Relaxed structures from a DFT study of interstitial H in amorphous In-Si oxide (In:Si = 14:1)

They can include metastable forms and reference structures, such as a clean host or a free molecule. Learned potentials proposed many of the starting structures, and made any amorphous part.

A periodic cell (HIn56O92Si4, charge +1), relaxed in r2SCAN:
153
Lattice="12.6 0 0 0 12.6 0 0 0 12.6" pbc="T T T"
O 3.657 5.6 0.027
In 5.723 6.159 0.306
O 1.37 11.479 0.326
In 6.821 11.671 0.299
O 0.454 5.412 0.414
In 10.351 2.121 0.511
O 8.665 3.514 0.511
Si 11.796 6.466 0.51
O 4.745 1.719 0.593
O 7.816 6.777 0.74
In 6.829 2.396 0.781
O 5.332 8.274 0.799
In 1.129 9.265 0.798
O 10.575 0.084 1
O 11.687 10.114 1.132
O 7.86 0.674 1.212
O 8.458 10.469 1.174
O 2.629 3.333 1.272
In 3.38 11.837 1.352
In 0.491 3.436 1.518
In 9.438 5.191 1.656
In 7.386 8.665 1.661
In 12.465 12.237 1.671
O 10.888 3.573 2.036
O 11.434 6.761 2.109
O 2.446 7.078 2.06
O 2.887 9.915 2.069
O 5.465 11.438 2.053
In 3.153 5.123 2.265
O 5.098 6.075 2.37
In 9.12 12.282 2.527
In 4.18 8.209 2.603
O 2.941 0.69 2.726
O 0.097 1.638 2.67
In 4.409 2.123 2.658
O 6.626 3.085 2.804
O 0.532 8.795 2.876
In 11.042 8.935 2.851
O 8.959 8.426 3.104
O 1.211 4.724 3.237
In 0.703 6.748 3.21
O 8.439 5.407 3.396
O 6.124 8.701 3.396
O 10.399 10.859 3.534
O 0.515 11.604 3.497
In 6.3 4.949 3.603
Si 5.955 11.849 3.558
O 5.827 0.856 3.732
O 7.517 11.465 3.747
O 9.261 1.397 3.781
O 4.181 3.896 3.766
In 11.07 2.392 3.94
In 1.876 9.992 4.044
In 1.423 0.878 4.243
O 3.475 8.475 4.628
In 8.705 9.986 4.584
In 7.418 2.03 4.67
In 9.008 6.925 4.677
O 5.127 11.146 4.787
O 11.55 4.126 4.933
O 10.903 7.949 4.879
O 2.565 11.785 5.031
O 12.083 0.911 5.288
O 6.545 6.14 5.267
O 1.118 6.757 5.256
In 11.55 11.438 5.284
O 1.872 2.654 5.35
In 5.899 8.209 5.373
In 0.95 4.57 5.5
O 0.464 9.894 5.669
In 3.82 3.272 5.775
Si 4.005 11.869 5.774
O 8.617 3.444 5.938
O 7.955 8.594 5.935
O 9.532 11.272 5.935
O 5.955 3.221 5.979
O 4.414 0.765 6.166
In 2.996 7.266 6.333
In 12.399 7.934 6.447
O 7.421 0.882 6.585
O 9.129 6.178 6.63
In 10.535 4.488 6.704
O 2.929 5.137 6.667
In 7.234 4.852 6.794
O 3.753 10.803 6.992
O 4.904 7.821 7.091
O 12.412 5.394 7.247
In 12.438 1.161 7.418
In 1.481 10.81 7.368
In 8.168 11.623 7.371
O 11.991 11.601 7.439
O 1.737 0.318 7.496
O 10.916 2.511 7.5
O 1.737 8.485 7.53
In 5.691 1.615 7.663
In 8.892 2.16 7.656
O 3.866 2.842 7.845
In 9.199 8.024 7.785
O 11.261 8.282 8.114
O 9.178 4.289 8.429
O 5.955 5.125 8.464
O 9.273 10.084 8.48
O 9.331 0.317 8.61
O 6.68 11.082 8.695
O 0.762 2.726 8.847
In 3.713 4.682 8.813
In 4.611 10.948 8.835
In 2.586 1.551 8.888
In 5.61 7.294 9.05
O 4.561 0.41 9.082
O 7.213 2.339 9.086
In 0.504 4.928 9.131
O 7.601 7.973 9.173
In 10.82 11.378 9.194
O 3.599 6.666 9.379
O 2.177 10.598 9.427
In 2.38 8.43 9.532
O 9.969 6.515 9.725
Si 9.813 4.883 9.799
O 4.534 9.115 9.783
O 12.226 0.287 9.864
O 0.724 6.977 9.992
O 11.307 4.308 10.102
In 7.892 9.92 10.079
O 4.589 3.076 10.333
In 6.556 4.117 10.286
In 11.49 8.131 10.261
In 8.365 0.844 10.408
In 11.941 2.264 10.443
O 2.157 4.56 10.417
O 11.895 10.243 10.682
In 1.129 11.788 10.829
O 2.465 0.91 10.878
O 8.571 4.689 10.871
O 6.331 6.393 10.908
O 9.127 11.526 10.938
O 9.901 2.018 11.066
In 4.581 0.82 11.164
In 8.418 6.934 11.267
O 9.553 8.724 11.259
O 6.64 0.736 11.512
In 1.954 6.341 11.697
O 6.633 9.952 11.717
O 2.497 8.525 11.809
In 4.564 9.398 11.854
In 3.693 3.558 12.108
O 4.34 11.485 12.129
H 8.67 3.91 12.179
O 6.01 4.068 12.402
O 12.363 7.807 12.384
In 10.194 10.466 12.364
O 12.374 2.307 12.471
O 10.389 5.941 12.526

A periodic cell (HIn56O92Si4, charge +1), relaxed in HSE06:
153
Lattice="12.6 0 0 0 12.6 0 0 0 12.6" pbc="T T T"
In 5.716 6.196 0.283
O 1.34 11.474 0.328
In 6.813 11.66 0.306
O 0.465 5.439 0.402
In 10.385 2.138 0.514
O 8.686 3.509 0.525
Si 11.805 6.482 0.523
O 4.78 1.768 0.611
O 7.792 6.797 0.735
In 6.853 2.407 0.808
O 5.324 8.308 0.793
In 1.11 9.274 0.775
O 10.569 0.137 1.059
O 11.653 10.13 1.125
O 7.819 0.655 1.236
O 8.431 10.441 1.156
O 2.633 3.37 1.252
In 3.366 11.819 1.378
In 0.512 3.449 1.516
In 9.48 5.165 1.679
In 7.385 8.649 1.69
In 12.444 12.224 1.68
O 10.907 3.57 2.043
O 11.465 6.769 2.124
O 2.476 7.052 2.092
O 2.87 9.909 2.057
O 5.456 11.447 2.072
In 3.166 5.11 2.283
O 5.109 6.054 2.337
In 9.108 12.296 2.535
In 4.169 8.218 2.6
O 2.952 0.708 2.705
O 0.112 1.649 2.666
In 4.446 2.101 2.684
O 6.672 3.085 2.835
In 11.054 8.958 2.846
O 0.537 8.806 2.851
O 8.979 8.44 3.107
O 1.212 4.737 3.236
In 0.73 6.767 3.214
O 8.459 5.456 3.382
O 6.107 8.653 3.406
O 10.404 10.876 3.538
O 0.526 11.614 3.487
In 6.331 4.964 3.558
Si 5.96 11.846 3.57
O 7.518 11.439 3.742
O 5.854 0.853 3.751
O 9.267 1.395 3.803
O 4.203 3.873 3.756
In 11.085 2.372 3.933
In 1.867 10.004 4.04
In 1.438 0.889 4.226
O 3.401 8.485 4.6
In 8.725 9.987 4.579
In 7.429 2.027 4.702
In 9.088 6.931 4.67
O 5.135 11.153 4.801
O 11.534 4.1 4.93
O 10.929 7.985 4.864
O 2.581 11.801 5.002
O 12.109 0.906 5.28
O 1.891 2.672 5.329
O 6.5 6.082 5.262
O 1.084 6.751 5.265
In 11.546 11.458 5.293
In 5.955 8.147 5.373
In 0.931 4.565 5.483
O 0.461 9.936 5.68
In 3.82 3.312 5.784
Si 4.001 11.871 5.774
O 7.991 8.562 5.898
O 9.537 11.255 5.937
O 5.935 3.193 6.02
O 8.589 3.441 5.963
O 4.419 0.753 6.187
In 2.991 7.284 6.311
In 12.409 7.982 6.432
O 7.431 0.886 6.609
O 2.947 5.16 6.645
O 9.133 6.164 6.608
In 10.524 4.462 6.7
In 7.213 4.839 6.785
O 3.72 10.817 6.995
O 4.909 7.824 7.056
O 12.416 5.308 7.24
In 12.431 1.168 7.409
In 1.464 10.83 7.389
In 8.202 11.639 7.38
O 1.72 0.325 7.51
O 10.885 2.478 7.459
O 1.734 8.48 7.516
O 11.974 11.627 7.457
In 5.683 1.622 7.666
In 8.874 2.164 7.687
In 9.187 8.019 7.769
O 3.844 2.852 7.859
O 11.242 8.217 8.087
O 9.191 4.289 8.434
O 5.959 5.13 8.464
O 9.29 10.079 8.483
O 9.322 0.323 8.643
O 6.702 11.042 8.638
In 3.711 4.701 8.804
In 4.66 10.947 8.791
In 2.581 1.552 8.889
O 0.729 2.682 8.866
In 5.605 7.307 9.034
O 4.581 0.397 9.089
O 7.207 2.34 9.1
In 0.48 4.911 9.123
O 7.581 7.987 9.121
In 10.816 11.381 9.218
O 3.613 6.687 9.356
O 2.09 10.568 9.432
In 2.366 8.428 9.522
Si 9.812 4.874 9.808
O 9.962 6.503 9.756
O 4.504 9.146 9.769
O 12.207 0.257 9.944
O 0.711 6.987 9.992
O 11.302 4.292 10.107
In 7.89 9.909 10.062
In 11.475 8.119 10.24
In 6.557 4.121 10.281
O 2.144 4.591 10.336
In 8.368 0.834 10.44
O 4.595 3.093 10.355
In 11.939 2.246 10.456
O 11.834 10.199 10.679
In 1.143 11.793 10.841
O 2.486 0.888 10.858
O 8.572 4.672 10.877
O 6.347 6.406 10.893
O 9.115 11.511 10.95
O 9.906 1.999 11.088
In 4.586 0.811 11.167
O 9.507 8.701 11.242
In 8.419 6.909 11.286
O 6.636 0.721 11.518
In 1.959 6.32 11.662
O 6.584 10.016 11.651
O 2.488 8.518 11.806
In 4.545 9.422 11.842
In 3.801 3.569 12.164
H 8.676 3.902 12.2
O 4.303 11.5 12.159
In 10.167 10.405 12.344
O 6.047 4.087 12.411
O 12.33 7.83 12.391
O 12.382 2.35 12.469
O 3.668 5.614 12.587
O 10.391 5.944 12.567

A periodic cell (In56O92Si4), relaxed in r2SCAN:
152
Lattice="12.6 0 0 0 12.6 0 0 0 12.6" pbc="T T T"
O 3.644 5.63 0.024
In 5.705 6.181 0.312
O 1.362 11.495 0.332
In 6.744 11.625 0.316
O 0.43 5.431 0.417
In 10.335 2.184 0.454
Si 11.773 6.49 0.533
O 4.75 1.736 0.598
O 8.648 3.336 0.65
O 7.79 6.771 0.73
In 6.86 2.384 0.779
O 5.327 8.297 0.814
In 1.121 9.281 0.798
O 10.528 0.125 0.989
O 11.677 10.139 1.117
O 8.444 10.435 1.153
O 7.656 0.564 1.349
O 2.61 3.363 1.253
In 3.37 11.846 1.378
In 0.485 3.45 1.49
In 9.305 5.074 1.524
In 7.392 8.643 1.679
In 12.426 12.26 1.658
O 10.951 3.631 2.021
O 11.458 6.818 2.123
O 2.446 7.081 2.06
O 2.877 9.916 2.057
O 5.414 11.377 2.122
In 3.147 5.12 2.281
O 5.088 6.075 2.382
In 9.094 12.283 2.519
O 0.102 1.644 2.65
In 4.175 8.216 2.615
O 2.95 0.736 2.714
In 4.474 2.113 2.689
O 6.573 3.054 2.846
In 11.047 8.942 2.832
O 0.537 8.82 2.876
O 8.971 8.419 3.106
In 0.708 6.766 3.212
O 1.216 4.738 3.252
O 8.425 5.404 3.344
O 6.127 8.668 3.407
O 10.405 10.867 3.517
O 0.523 11.624 3.476
In 6.303 4.947 3.604
Si 5.96 11.808 3.598
O 5.823 0.811 3.793
O 9.265 1.389 3.789
O 4.166 3.896 3.782
O 7.522 11.414 3.764
In 11.062 2.421 3.884
In 1.88 10.007 4.041
In 1.43 0.896 4.222
In 9.058 6.884 4.636
O 3.45 8.486 4.626
In 8.744 9.964 4.594
In 7.421 2.015 4.679
O 11.557 4.116 4.941
O 10.915 7.963 4.871
O 5.164 11.113 4.859
O 2.602 11.8 4.99
O 12.087 0.93 5.269
O 6.547 6.114 5.284
O 1.123 6.767 5.259
In 11.559 11.461 5.262
O 1.874 2.651 5.368
In 5.944 8.191 5.383
In 0.96 4.576 5.494
O 0.468 9.915 5.662
In 3.821 3.282 5.79
Si 4.01 11.859 5.791
O 8.623 3.429 5.941
O 7.989 8.57 5.935
O 9.55 11.278 5.928
O 5.954 3.208 6.008
O 4.417 0.748 6.204
In 3.009 7.271 6.338
In 12.41 7.952 6.435
O 7.426 0.878 6.592
O 9.159 6.167 6.602
In 10.552 4.473 6.711
O 2.938 5.141 6.66
In 7.25 4.838 6.811
O 3.712 10.8 7.005
O 4.919 7.84 7.083
O 12.427 5.389 7.245
In 12.455 1.166 7.394
In 1.465 10.806 7.383
In 8.168 11.613 7.354
O 11.989 11.61 7.426
O 1.745 0.313 7.486
O 10.928 2.502 7.531
O 1.74 8.494 7.526
In 5.7 1.621 7.675
In 8.901 2.154 7.667
In 9.225 8.003 7.781
O 3.863 2.839 7.859
O 11.285 8.32 8.1
O 9.192 4.294 8.415
O 5.974 5.117 8.486
O 9.273 10.074 8.463
O 9.321 0.301 8.598
O 6.672 11.05 8.659
O 0.781 2.728 8.837
In 3.738 4.671 8.839
In 4.607 10.946 8.832
In 2.591 1.535 8.891
In 5.613 7.291 9.043
O 4.576 0.406 9.099
O 7.223 2.341 9.093
In 0.516 4.934 9.129
O 7.611 7.956 9.159
In 10.816 11.38 9.184
O 3.595 6.673 9.313
O 2.164 10.594 9.437
In 2.377 8.425 9.531
O 10.014 6.542 9.672
O 12.241 0.283 9.843
Si 9.815 4.911 9.789
O 4.519 9.114 9.78
O 0.728 6.988 9.992
O 11.312 4.327 10.094
In 7.892 9.91 10.06
O 4.613 3.086 10.347
In 6.604 4.128 10.337
In 11.491 8.133 10.256
In 8.364 0.842 10.406
In 11.94 2.267 10.405
O 2.162 4.579 10.415
O 11.888 10.244 10.676
O 8.565 4.785 10.833
In 1.117 11.788 10.835
O 2.478 0.888 10.876
O 6.294 6.432 10.916
O 9.133 11.517 10.912
O 9.924 2.001 10.991
In 4.593 0.833 11.179
O 9.542 8.719 11.244
In 8.41 6.928 11.255
O 6.655 0.725 11.523
In 1.925 6.344 11.717
O 6.612 9.945 11.678
O 2.491 8.535 11.807
In 4.55 9.392 11.853
In 3.744 3.58 12.138
O 4.376 11.492 12.173
O 12.373 2.307 12.439
O 5.983 4.093 12.437
O 12.359 7.82 12.384
In 10.169 10.459 12.357
O 10.368 5.988 12.537

A periodic cell (In56O92Si4), relaxed in HSE06:
152
Lattice="12.6 0 0 0 12.6 0 0 0 12.6" pbc="T T T"
In 5.698 6.209 0.287
O 1.336 11.493 0.333
In 6.749 11.617 0.32
O 0.436 5.459 0.401
In 10.35 2.195 0.464
Si 11.779 6.509 0.543
O 4.782 1.785 0.618
O 8.664 3.333 0.685
O 7.771 6.777 0.743
In 6.882 2.392 0.797
O 5.324 8.325 0.808
In 1.103 9.294 0.773
O 10.53 0.175 1.053
O 11.646 10.155 1.109
O 8.415 10.402 1.135
O 2.597 3.405 1.22
O 7.649 0.554 1.353
In 3.364 11.832 1.405
In 0.491 3.467 1.484
In 9.334 5.058 1.55
In 7.39 8.624 1.709
In 12.412 12.256 1.665
O 10.967 3.632 2.029
O 2.866 9.912 2.045
O 11.491 6.832 2.136
O 2.479 7.053 2.086
O 5.414 11.386 2.137
In 3.157 5.101 2.298
O 5.097 6.047 2.347
In 9.086 12.299 2.531
O 0.121 1.656 2.647
In 4.165 8.221 2.611
O 2.973 0.751 2.702
In 4.523 2.088 2.72
O 0.546 8.834 2.849
In 11.062 8.965 2.823
O 6.607 3.051 2.876
O 8.992 8.43 3.106
In 0.739 6.786 3.213
O 1.218 4.753 3.252
O 8.445 5.444 3.344
O 6.108 8.614 3.42
O 10.412 10.884 3.521
O 0.536 11.639 3.464
In 6.332 4.959 3.563
Si 5.969 11.799 3.61
O 5.861 0.802 3.814
O 9.275 1.388 3.812
O 4.181 3.869 3.771
O 7.526 11.383 3.759
In 11.078 2.406 3.873
In 1.871 10.023 4.034
In 1.447 0.911 4.206
In 9.139 6.89 4.626
O 3.374 8.493 4.593
In 8.768 9.961 4.59
In 7.436 2.012 4.711
O 11.54 4.091 4.937
O 10.937 8.007 4.856
O 5.165 11.116 4.866
O 2.614 11.815 4.971
O 12.115 0.927 5.263
O 6.491 6.05 5.286
O 1.085 6.765 5.267
In 11.557 11.483 5.271
O 1.891 2.67 5.351
In 6.002 8.123 5.389
In 0.939 4.572 5.476
O 0.468 9.961 5.671
In 3.82 3.326 5.798
Si 4.007 11.86 5.791
O 8.025 8.537 5.897
O 9.558 11.259 5.931
O 5.935 3.182 6.044
O 8.595 3.423 5.967
O 4.425 0.735 6.222
In 3.001 7.291 6.313
In 12.42 8.006 6.416
O 7.438 0.879 6.616
O 2.953 5.168 6.639
O 9.165 6.153 6.575
In 10.541 4.447 6.704
In 7.229 4.822 6.806
O 3.688 10.815 7.011
O 4.918 7.839 7.051
O 12.43 5.3 7.239
In 12.451 1.177 7.385
In 1.453 10.83 7.403
In 8.205 11.626 7.364
O 11.976 11.639 7.445
O 1.73 0.322 7.508
O 10.898 2.473 7.496
O 1.738 8.492 7.511
In 5.691 1.625 7.677
In 8.884 2.157 7.699
In 9.215 7.994 7.763
O 3.842 2.852 7.871
O 11.267 8.252 8.071
O 9.197 4.295 8.414
O 5.978 5.121 8.491
O 9.295 10.069 8.468
O 9.315 0.305 8.631
O 6.7 11.016 8.609
In 3.735 4.69 8.834
In 4.664 10.947 8.79
In 2.587 1.543 8.895
O 0.745 2.683 8.86
In 5.609 7.305 9.032
O 4.597 0.393 9.108
O 7.215 2.337 9.105
In 0.489 4.914 9.123
O 7.587 7.975 9.088
In 10.815 11.382 9.206
O 3.612 6.692 9.309
O 2.072 10.564 9.443
In 2.364 8.424 9.52
O 10.003 6.533 9.698
Si 9.81 4.904 9.789
O 4.488 9.148 9.768
O 12.218 0.251 9.927
O 0.718 6.994 9.992
In 7.892 9.891 10.042
O 11.3 4.31 10.091
In 11.477 8.12 10.233
In 6.604 4.125 10.327
O 2.147 4.605 10.341
In 8.365 0.826 10.435
In 11.927 2.248 10.423
O 4.611 3.099 10.366
O 11.821 10.196 10.673
O 8.563 4.768 10.831
In 1.135 11.797 10.847
O 2.5 0.872 10.86
O 6.321 6.464 10.907
O 9.114 11.498 10.93
O 9.919 1.982 11.016
In 4.599 0.827 11.185
O 9.49 8.691 11.23
In 8.419 6.894 11.29
O 6.651 0.722 11.534
O 6.563 10.014 11.61
In 1.931 6.325 11.683
O 2.483 8.531 11.807
In 4.534 9.416 11.843
In 3.825 3.589 12.181
O 4.346 11.509 12.203
In 10.144 10.395 12.336
O 12.365 2.345 12.44
O 6.023 4.112 12.429
O 12.324 7.845 12.387
O 3.658 5.641 12.576
O 10.365 5.995 12.58

A periodic cell (HIn56O92Si4, charge +1), relaxed in r2SCAN:
153
Lattice="12.6 0 0 0 12.6 0 0 0 12.6" pbc="T T T"
O 3.632 5.589 0.02
In 7.032 11.681 0.211
In 5.698 6.153 0.302
O 1.363 11.489 0.317
O 0.426 5.414 0.394
In 10.298 2.091 0.506
O 8.643 3.522 0.497
Si 11.772 6.471 0.497
O 4.711 1.721 0.596
In 6.808 2.387 0.768
O 7.791 6.77 0.751
O 5.301 8.257 0.802
In 1.118 9.27 0.792
O 10.585 0.06 0.994
O 11.687 10.111 1.125
O 7.962 0.728 1.184
O 8.503 10.437 1.218
O 2.594 3.327 1.261
In 3.413 11.837 1.327
In 0.459 3.439 1.495
In 9.418 5.182 1.65
In 7.363 8.668 1.662
In 12.478 12.249 1.655
O 10.861 3.556 2.028
O 5.524 11.466 1.959
O 11.417 6.762 2.097
O 2.426 7.073 2.053
O 2.889 9.923 2.058
In 3.128 5.114 2.255
O 5.074 6.064 2.371
In 9.138 12.276 2.543
In 4.161 8.198 2.605
O 2.968 0.653 2.749
O 0.101 1.644 2.661
In 4.407 2.118 2.659
O 6.621 3.088 2.793
In 11.024 8.933 2.832
O 0.521 8.797 2.867
O 8.942 8.417 3.116
O 1.187 4.724 3.23
In 0.683 6.752 3.207
O 8.436 5.395 3.401
O 6.107 8.698 3.398
O 10.397 10.849 3.548
O 0.514 11.61 3.485
Si 5.957 11.848 3.492
In 6.294 4.949 3.594
O 5.852 0.855 3.69
O 7.512 11.457 3.741
O 9.267 1.377 3.809
O 4.162 3.887 3.759
In 11.068 2.396 3.929
In 1.868 9.996 4.028
In 1.424 0.882 4.227
O 3.453 8.479 4.622
In 8.696 9.98 4.588
In 7.415 2.026 4.664
In 9.017 6.915 4.675
O 5.069 11.158 4.686
O 11.541 4.124 4.931
O 10.911 7.929 4.861
O 2.522 11.779 5.085
O 12.084 0.918 5.27
O 6.538 6.129 5.265
O 1.11 6.757 5.253
In 11.555 11.44 5.267
O 1.856 2.651 5.362
In 5.899 8.193 5.373
In 0.941 4.576 5.493
O 0.458 9.888 5.655
Si 4.008 11.87 5.744
In 3.812 3.276 5.766
O 8.615 3.432 5.939
O 7.947 8.596 5.95
O 5.954 3.211 5.967
O 9.546 11.223 5.972
O 4.429 0.765 6.128
In 2.985 7.27 6.326
In 12.392 7.942 6.44
O 7.431 0.865 6.591
O 9.121 6.178 6.631
In 10.525 4.484 6.7
O 2.919 5.139 6.661
In 7.231 4.843 6.792
O 3.806 10.806 6.973
O 4.894 7.812 7.083
O 12.398 5.4 7.241
In 1.52 10.829 7.324
In 12.482 1.2 7.378
In 8.168 11.607 7.393
O 12.035 11.633 7.394
O 1.764 0.337 7.52
O 10.916 2.501 7.498
O 1.737 8.503 7.521
In 5.687 1.607 7.648
In 8.899 2.139 7.652
O 3.876 2.851 7.829
In 9.184 8.031 7.79
O 11.245 8.31 8.102
O 9.17 4.281 8.42
O 5.949 5.13 8.457
O 9.275 10.101 8.548
O 9.348 0.287 8.642
O 6.673 11.094 8.718
O 0.75 2.736 8.839
In 3.707 4.692 8.804
In 4.598 10.958 8.848
In 2.595 1.592 8.899
In 5.593 7.3 9.049
O 4.555 0.422 9.086
O 7.21 2.333 9.071
In 0.486 4.938 9.126
In 10.886 11.366 9.109
O 7.579 7.986 9.16
O 3.583 6.672 9.376
O 2.158 10.614 9.411
In 2.366 8.441 9.527
O 9.95 6.52 9.713
Si 9.798 4.886 9.788
O 4.518 9.119 9.786
O 12.236 0.276 9.877
O 0.703 6.99 9.979
O 11.292 4.312 10.096
In 7.856 9.908 10.106
O 4.569 3.102 10.315
In 6.535 4.123 10.283
In 11.459 8.132 10.256
In 8.336 0.866 10.393
In 11.921 2.26 10.433
O 2.137 4.567 10.404
O 11.807 10.254 10.68
In 1.185 11.842 10.834
O 2.462 0.995 10.896
O 8.555 4.693 10.857
O 6.32 6.398 10.907
O 9.886 2.016 11.051
In 4.573 0.81 11.175
O 8.852 11.556 11.158
In 8.406 6.925 11.283
O 9.515 8.727 11.263
O 6.62 0.809 11.541
In 1.936 6.344 11.686
O 2.47 8.521 11.803
O 6.59 9.934 11.753
In 4.536 9.404 11.869
O 4.177 11.47 12.025
In 3.657 3.545 12.095
H 8.65 3.916 12.168
In 10.207 10.477 12.341
O 5.988 4.065 12.396
O 12.333 7.812 12.367
O 12.334 2.295 12.466
O 10.36 5.949 12.518

A periodic cell (HIn56O92Si4, charge +1), relaxed in HSE06:
153
Lattice="12.6 0 0 0 12.6 0 0 0 12.6" pbc="T T T"
In 7.053 11.663 0.207
In 5.685 6.187 0.272
O 1.322 11.49 0.333
O 0.431 5.445 0.385
In 10.356 2.122 0.502
O 8.668 3.501 0.511
Si 11.773 6.488 0.514
O 4.74 1.77 0.603
In 6.829 2.39 0.773
O 7.763 6.764 0.77
O 5.303 8.298 0.784
In 1.087 9.286 0.765
O 10.567 0.135 1.073
O 11.646 10.132 1.118
O 7.881 0.685 1.237
O 2.598 3.373 1.229
O 8.471 10.38 1.193
In 3.397 11.82 1.371
In 0.487 3.454 1.495
In 9.449 5.147 1.68
In 7.362 8.633 1.704
In 12.443 12.236 1.67
O 10.886 3.561 2.034
O 2.868 9.914 2.046
O 5.496 11.472 1.985
O 11.446 6.773 2.116
O 2.456 7.047 2.078
In 3.144 5.102 2.266
O 5.083 6.049 2.333
In 4.149 8.208 2.594
In 9.123 12.302 2.564
O 2.983 0.689 2.728
O 0.119 1.657 2.657
In 4.465 2.099 2.684
O 6.65 3.083 2.81
O 0.524 8.809 2.84
In 11.036 8.954 2.828
O 8.964 8.423 3.122
O 1.194 4.74 3.23
In 0.714 6.771 3.208
O 8.453 5.431 3.399
O 6.084 8.644 3.408
In 6.319 4.961 3.544
O 10.4 10.869 3.547
O 0.525 11.621 3.478
Si 5.96 11.839 3.507
O 5.879 0.844 3.724
O 4.182 3.869 3.748
O 7.512 11.422 3.729
O 9.273 1.389 3.834
In 11.086 2.381 3.919
In 1.859 10.007 4.026
In 1.445 0.896 4.207
O 3.374 8.486 4.588
In 8.719 9.98 4.582
In 7.425 2.026 4.699
In 9.095 6.919 4.668
O 5.087 11.154 4.714
O 11.527 4.105 4.926
O 10.931 7.976 4.852
O 2.546 11.798 5.046
O 12.113 0.913 5.256
O 1.875 2.669 5.348
O 6.482 6.069 5.256
O 1.073 6.756 5.261
In 11.556 11.46 5.274
In 5.952 8.13 5.373
In 0.924 4.573 5.476
O 0.457 9.935 5.671
Si 4.007 11.864 5.749
In 3.814 3.326 5.772
O 7.981 8.563 5.904
O 5.938 3.181 5.999
O 8.589 3.433 5.965
O 9.557 11.21 5.966
O 4.444 0.739 6.165
In 2.976 7.29 6.304
In 12.4 7.992 6.423
O 7.452 0.871 6.617
O 2.936 5.164 6.638
O 9.122 6.163 6.607
In 10.516 4.462 6.694
In 7.211 4.834 6.777
O 4.89 7.82 7.046
O 3.76 10.813 6.983
O 12.404 5.309 7.235
In 12.484 1.215 7.351
O 10.893 2.471 7.449
In 1.502 10.849 7.359
In 8.219 11.628 7.402
O 12.02 11.667 7.417
O 1.752 0.343 7.531
O 1.728 8.5 7.512
In 5.687 1.613 7.652
In 8.89 2.147 7.681
O 3.863 2.862 7.834
In 9.163 8.035 7.761
O 11.216 8.228 8.069
O 9.193 4.278 8.428
O 5.963 5.14 8.453
O 9.298 10.102 8.549
O 9.36 0.295 8.677
O 6.704 11.068 8.654
In 3.713 4.707 8.805
In 4.663 10.952 8.8
In 2.602 1.598 8.886
O 0.721 2.683 8.852
In 5.587 7.313 9.029
O 4.576 0.406 9.103
O 7.213 2.33 9.083
In 0.466 4.916 9.117
O 7.542 8.019 9.071
In 10.901 11.372 9.144
O 3.598 6.691 9.357
O 2.061 10.59 9.431
In 2.348 8.441 9.52
Si 9.806 4.866 9.803
O 9.942 6.5 9.758
O 4.476 9.149 9.768
O 12.24 0.219 10.003
O 0.689 6.993 9.979
O 11.296 4.289 10.106
In 7.852 9.893 10.082
In 11.432 8.098 10.226
O 4.584 3.16 10.315
In 6.545 4.132 10.274
O 2.123 4.592 10.329
In 8.348 0.858 10.42
In 11.934 2.228 10.443
O 11.693 10.166 10.673
O 2.504 1.029 10.88
O 8.565 4.658 10.869
O 6.355 6.416 10.89
In 1.274 11.886 10.871
O 9.905 1.991 11.069
In 4.588 0.788 11.19
O 8.836 11.54 11.181
In 8.418 6.873 11.334
O 9.421 8.692 11.253
O 6.628 0.818 11.55
O 6.494 10.057 11.638
In 1.935 6.321 11.653
O 2.449 8.513 11.803
In 4.497 9.437 11.855
O 4.066 11.487 12.043
In 3.758 3.556 12.134
H 8.664 3.895 12.186
In 10.168 10.387 12.315
O 6.025 4.084 12.399
O 12.28 7.836 12.373
O 12.357 2.343 12.46
O 3.644 5.606 12.573
O 10.352 5.947 12.569
